DFT results

## LiPd4InSi (P4/mmm, #123)
r²SCAN results
density: 8.85 g/cm^3
cohesive energy per atom: 4.21 eV/atom
electronic DOS g(E_F): 0.219 per eV per atom

## SnBr2 (P-3m1, #164)
r2SCAN+rVV10 results
density: 4.57 g/cm^3
cohesive energy per atom: 2.92 eV/atom
experiment: SnBr2 (Pnma): density 4.923 g/cm³, cohesive energy 2.71 eV per atom (heats of formation)